When the In–vacancy pair (In_Ge–V_Ge) in Ge (at the measured lattice, charge 0, spin 1/2, about C2h symmetry, nucleus: Ge with 4 Ge at 2.45 to 2.46 Å, 8.22 Å from the atom with the most spin, mean of 2 alike) is calculated with DD-PBE0 on HSE06 geometries (remark: probably depends on the cell's size; sensitive to the k-mesh; the isotropic part lacks core polarization), the isotropic ⁷³Ge hyperfine coupling a is -6.09 MHz and the axial ⁷³Ge hyperfine coupling b (A∥ = a + 2b) is -0.10 MHz. We ran harmonic transition-state theory on RPBE//rev-vdW-DF2 on acac loss from adsorbed Ru(acac)2(CO)₂, giving Ru(acac)(CO)₂* and acac*, over Ru(10-15) at a precoverage of 8.9 H atoms per nm² (1.69 nm² cell, acac: acetylacetonate) (remark: the barrier may be too high, as the path starts above the reactants' lowest state; DFT didn't follow the whole path; may be too fast, as any rise to the separated fragments isn't counted; the reactant is unbound in this method, so this means little) and found that its log10 of the forward rate constant in s⁻¹ (200 °C) is 0.8, its log10 of the forward rate constant in s⁻¹ (300 °C) is 2.9 and its log10 of the forward rate constant in s⁻¹ (400 °C) is 4.3. When the band of the antisymmetric Ge-H stretch of GeH3 bonded to Ge (2 modes per cell) at the reacting site after the step Ge2H6(g) → GeH3* + GeH3* (at two bonded surface atoms (bare Ge and bare Ge)) on otherwise H-covered Si(110) (1.3 nm² cell) is calculated with rev-vdW-DF2 (remark: the product may have lower forms), the mean length of the stretching bonds is 1.544 Å. When an extra Rh atom in amorphous silicon oxycarbide with 9% C and no H (charge +3, Fermi level at mid-gap, mean over cells' lowest sites) is calculated with HSE06 on r²SCAN geometries (remark: not checked against measurements; the glass is a bond-switching model), the solution energy (against a free Rh atom) is 3.70 eV. We ran B3LYP-D4/C-PCM on the first intermediate in the aqueous cleavage of the Si-N bond of Si(OH)2F-NHSiH3 (a cluster model of silicon nitride) by F⁻ with NH4⁺ (3 further explicit waters, etchant at 1 mol/L, its parts already together, associative path; at this point: adduct) and found that its Si-N distance (bond to the leaving group) is 1.750 Å. We ran r²SCAN with semicore states on an O atom (bonded to 2 In and 1 Ga at 1.84 to 2.15 Å) in amorphous In-Ga-Zn-O (In:Ga:Zn = 3:2:1) (pristine structure from quench run 3) (remark: such values missed their lab check; a learned potential made the glass) and found that its quadrupole coupling C_Q of ¹⁷O is 4.61 MHz. We ran r²SCAN+rVV10 on the band of the O-H stretch of OH bonded to two Al (one mode per cell) at the reacting site after the step O-SiMe3* + AlMe3 → O-AlMe2* + SiMe4 (earlier: SiMe3(NMe2) binds at O-H and loses NMe2 as HNMe2) on hydroxylated α-Al2O3(0001), with 15.3 bridging OH per nm² (1.4 nm² cell) (remark: such values missed their lab check in r2SCAN+rVV10; the product may have lower forms) and found that its harmonic wavenumber is 3858 cm-1, its anharmonic wavenumber (Morse estimate) is 3671 cm-1 and its harmonic wavenumber with D in place of H is 2809 cm-1. When the reaction Ir(EtCp)(chd)* → Ir(EtCp)* + chd* on Ir(211) precovered with 7.7 NH per nm² (1.82 nm² cell, chd: 1,3-cyclohexadiene) is calculated with rev-vdW-DF2 (remark: this method missed its lab check on clean surfaces' barriers; an adsorbate's ring lies on the surface, and has nearly left its metal; the barrier may be too high, as the path starts above the reactants' lowest state), the activation barrier from the adsorbed reactant is 1.16 eV. We ran r2SCAN on the recoil ejection of HfF from the surface of HfO₂(-111) (monoclinic), bare then modified, O ⟶ 2 F at 1.5 nm⁻² (whole-group outward normal kick of HfF (shared ligands counted), surface bonds 6 Hf-O + 1 F-Hf, Hf depth 1.93 Å below the highest atom, 1.31 nm² cell at 0 K) and found that its mean length of its Hf-O bonds to the surface (before the kick) is 2.15 Å, its length of its F-Hf bond to the surface (before the kick) is 2.15 Å, its Hf-F bond length within the group (before the kick) is 2.10 Å, its total Bader charge of the group (before the kick) is 1.91 e, its Bader charge of the kicked Hf (before the kick) is 2.66 e and its mean Bader charge of the Hf bonded to it (before the kick) is 2.67 e. When a free-standing 4.12 nm thick (001) film of NbAs (I41md) (28 atomic layers, unlike faces with the top one Nb-terminated, 300 K, current along the more conductive in-plane <100> axis) is calculated with RPBE on rescaled r²SCAN geometries (remark: not checked against measurements), the ballistic conductance per width is 8.51 G₀/nm, the ballistic conductance per cross-sectional area is 0.159 ×10¹⁵ S/m², the ratio to the bulk's ballistic conductance per area is 2.96, the ratio to the bulk's conductivity (at the same constant relaxation time) is 2.34 and the share of the ballistic conductance in the majority spin channel is 48 %. When a C atom (bonded to 2 H, N and C; one of 4 alike) of intact adsorbed Zr(NEtMe)4 on bare CoSi2(111), ending in a Si-Co-Si trilayer (coverage 0.91 per nm²) is calculated with RPBE ΔSCF on r²SCAN+rVV10 geometries (remark: not checked against measurements), the core-level C 1s binding-energy shift (relative to C bonded to 2 H, N and C in gaseous Zr(NEtMe)4, after adding the adsorbate-free surface's work function) is 0.01 eV. When a Si dangling bond with three O back-bonds plus an added Cl atom near the interface between SiO₂ and Si(001), model 2 (within non-crystalline SiO₂, 2.6 Å from interface no. 1) is calculated with HSE06 (remark: one site in one model; the site was built around H, so may be tight; a lower structure may be missing; not checked against measurements), the binding energy (positive if bound) relative to a free Cl atom (charge 0 before and after) is 4.49 eV, the binding energy (positive if bound) relative to a free Cl atom (Fermi level at mid-gap of Si) is 4.49 eV and the binding energy (positive if bound) relative to a free Cl atom (Fermi level at the CBM of Si) is 4.49 eV. When a C atom (in a molecule with no bond to the surface; bonded to 3 H and C; one of 3 alike) of intact adsorbed (3-aminopropyl)triethoxysilane on NH₂- and NH-covered beta-phase Si₃N₄(0001) (6.0 and 6.0 per nm², respectively) (coverage = 0.67/nm2) is calculated with PBEsol ΔSCF on r²SCAN+rVV10 geometries (remark: its lab check passed, but had no case like this), the core-level C 1s binding energy (from the vacuum level of the adsorbate-free surface, calibrated to one measured line) is 289.47 eV. When the Ga–Ge complex (Ga_Al–Ge_Al) in AlN (charge -1, atom: Ga with 4 N at 1.94 to 1.96 Å, part of the defect) is calculated with r2SCAN, the Bader charge of Ga (ground state) is 1.60 e. We ran RPBE on r²SCAN geometries on Os migration by the vacancy mechanism in W2C (P-31m) (on W's site, paired with a vacancy of W) (remark: the same calculation in r2SCAN missed its lab check) and found that its activation energy of diffusion at a fixed vacancy concentration is 2.50 eV. When the In–H complex (In_Ga–Hᵢ) in β-Ga₂O₃ (charge +1, on the Ga site with 6 O at 1.94 to 2.07 Å, atom: Ga with 4 O at 1.81 to 1.93 Å, 2.3 Å from the defect) is calculated with PBEsol ΔSCF on r²SCAN geometries (remark: such values missed their lab check, which had only other elements), the core-level Ga 2p binding-energy shift (relative to the same site in the perfect crystal) is 0.75 eV and the core-level Ga 2p binding-energy shift (relative to the mean over Ga's sites in the perfect crystal) is 0.82 eV. We ran r²SCAN with semicore states on a Ga atom (bonded to 4 O at 1.81 to 1.86 Å) in amorphous In-Ga-Zn-O (In:Ga:Zn = 1:4:1) (pristine structure from quench run 4) (remark: such values missed their lab check; a learned potential made the glass) and found that its quadrupole coupling C_Q of ⁷¹Ga is -16.6 MHz. When the F–Hf complex (F_O–Hf_Si) in alpha-quartz SiO₂ (total magnetic moment 1 μB for q = 0 and 0 μB for q = -1, metastable configuration at q = -1) is calculated with HISS (remark: it has rearranged away from the named sites; one charge is never the lowest (negative U); such values missed their lab check), the relaxation energy (charge 0, from the geometry of charge -1) is 1.94 eV and the relaxation energy (charge -1, from the geometry of charge 0) is 2.16 eV. We ran rev-vdW-DF2 on CO-precovered Rh(211) (9.4 CO per nm²) with adsorbed CH₂OH (1.07 nm² surface supercell) and found that its net Bader charge on the adsorbate is 0.05 e, its work function change on adsorption is -0.06 eV and its highest harmonic wavenumber of the adsorbate is 3330 cm-1. When the reaction O-Ti(NEtMe)3* + H2O → O-Ti(NEtMe)2(OH)* + HNEtMe (co-reactant's ligand exchange; following O-H* + Ti(NEtMe)4 → O-Ti(NEtMe)3* + HNEtMe; the grafted Ti is bonded to one O of the surface) on hydroxylated anatase TiO2(001), with 4.7 terminal OH per nm² (1.28 nm² cell) is calculated with r²SCAN+rVV10 (remark: the saddle covers only a later part of the step; the starting surface has a lower form), the Bader charge of the reacting Ti atom at the transition state is 2.15 e and the Bader charge of the reacting N atom at the transition state is -1.09 e. We ran r²SCAN with a full core hole on an O atom (of a hydroxyl; neighbours Zn at 1.90 Å (which has 4 O), Zn at 2.03 Å (4 O), In at 2.35 Å (5 O); H at 1.002 Å; 1.0 Å from the defect) at interstitial H (charge +1; as a hydroxyl; nearest metals Zn at 2.5 Å, Zn at 2.5 Å, In at 2.7 Å, In at 3.0 Å and In at 3.0 Å) in amorphous InZnO_x (In/Zn = 1/1) (spectral broadening 1 eV, measured ZnO peak used as the energy calibration standard) (remark: not checked against measurements; a learned potential made the glass) and found that its peak cross-section of the O K-edge absorption (1st of 2 peaks) is 0.75 Mb and its peak cross-section of the O K-edge absorption (2nd of 2 peaks) is 1.74 Mb. When Sr and Ti co-doped wurtzite GaN (4.17% and 4.17% of cation sites, respectively) (fully relaxed, one Ga₄₄Sr₂Ti₂N₄₈ SQS, uniform switching through the layered hexagonal (P6_3/mmc) structure) is calculated with PBEsol (remark: the same calculation in r2SCAN+rVV10 missed its lab check; real films switch at far lower fields), the intrinsic coercive field from the path's steepest slope (forward) is 36.6 MV/cm and the intrinsic coercive field from the path's steepest slope (backward) is 36.8 MV/cm. When the reaction Si-N + CH3OH → Si-OCH3 + H-N of one molecule with one Si-N bond in amorphous Si2N2O (at one 1.72 Å bond picked for a low transition state, with the attacked Si bonded to 1 O and 3 N, and the leaving N to 3 Si at angles of 87° and 122° to the bond) is calculated with r²SCAN+rVV10 (remark: a learned potential made the glass), the zero-point correction to the energy of the molecule beside the bond before it reacts (relative to the free gas and the empty glass) is 0.13 eV. We ran r2SCAN on Ru replacing Si at the coincidence-lattice interface between Ti(0001) and Si-terminated CoSi₂(111) (substitutional solute on the most compressed Si site, one solute atom per 0.86 nm² of interface, 7:12 surface-cell coincidence, in-plane rotation of 10.9°, in-plane strains of -2.2% and -2.2% in Ti) (remark: not checked against measurements; an idealized interface, with no sites tried inside the Ti; the partner has distorted; the host has moments that may be an artifact; the interface was relaxed in a higher electronic state; an atom of the other material was displaced; the solute relaxes over 1 Å off that site) and found that its segregation energy from a substitutional site in bulk CoSi2 (negative if bound) is -0.37 eV.